{"compound": "tetragonal Li2MgP2Zn", "space_group": "I-42d, #122", "method": "r2SCANh", "computed electronic band gap [eV]": 2.16}